- MgRhP [Pnma], (210) surface: r2SCAN work function 4.27 eV